Simulation summary

## Na2InGaSe4(100) slab in I-4, tetragonal, thickness t = 13.4 Å
optB88-vdW results
remark: doubtful: it includes the strain energy of another functional's geometry
surface energy: 0.5 J/m²

## Mg4Ga2N(110) slab in I41/amd, tetragonal, thickness t = 4.5 Å
HSE12 results
remark: doubtful: it includes the strain energy of another functional's geometry
surface energy: 1.1 J/m²

## ZrMnZn4 in F-43m, cubic
LDA results
volume: 14 Å³ per atom

## WSTe(001) slab in F-43m, cubic, thickness t = 10.2 Å
HSE12s results
remark: doubtful: it includes the strain energy of another functional's geometry
surface energy: 0.4 J/m²

## Sc2Zr2Se3S3 in Pm, monoclinic
mBEEF results
volume: 24 Å³ per atom

## La2Rh4GaAs3 in C222, orthorhombic, Pt substituting for Rh (Pt_Rh) (site 2 of 3), 1/12 substitution
r²SCAN results
lattice constant a: 6.024 Å
lattice constant b: 6.056 Å
lattice constant c: 10.19 Å
mean distance from the doped site to its 4 nearest neighbours: 2.582 Å
change in volume per atom: 0.520 %

## LiC2HO2 in P-1, (010) surface, 4.7 Å film
LDA results
remark: doubtful: it includes the strain energy of another functional's geometry
surface energy: 0.3 J/m²

## Ta2WMoO11 in R3m, sheet, 1 layer
optB88-vdW results
mean electron mass: 0.62 electron masses

## ordered In0.875Ga0.125Se in Cm, monoclinic, sheet, number of layers: 1
rVV10 results
cleavage energy: 0.3 J/m²

## Ta2W2S7Te in P3m1, trigonal, neutral S monovacancy (V_S) (site 5 of 7), 36-atom host supercell
r²SCAN+D3(BJ) results
density of states within about 0.4 eV of the Fermi level: 0.293 states/eV per atom

## CuV2O6(110) slab in P-1, triclinic, thickness t = 6.4 Å
r²SCAN results
calculated band gap: 1.3 eV

## Cs2InCrI5Cl in I4mm
MACE-MPA-0 (machine-learned potential) results
remark: not the ground state; doubtful: the cell and its end members may not have kept one structure
energy of mixing from Cs2InCrCl6 and Cs2InCrI6 in the Fm-3m structure: 3.216 meV/atom

## Cr2Mn(10-11) slab in P-3m1, trigonal, thickness t = 9.9 Å
r²SCAN results
mean distance to the nearest neighbour: 2.317 Å
distance between the film's outermost nuclei: 8.934 Å
shortest distance between two atoms: 2.262 Å

## wolframite-type ScNbO4 in P2/c, monoclinic, Ru substituting for Sc (Ru_Sc), 1/4 substitution
GGA-PBEsol results
calculated gap between filled and empty levels: 0.038 eV

## Pb2HgO2Cl2(110) slab in C2/m, monoclinic, thickness t = 3.7 Å
r²SCAN results
mean distance to the nearest neighbour: 2.276 Å
distance between the film's outermost nuclei: 2.100 Å
shortest distance between two atoms: 1.969 Å

## ZnPb3Se4 in Pm-3m, cubic
EV93 results
reflectance at 589 nm: 45.84 %
refractive index at 589 nm: 4.114
extinction coefficient at 589 nm: 2.057
refractive index at 193 nm: 1.020
extinction coefficient at 193 nm: 1.558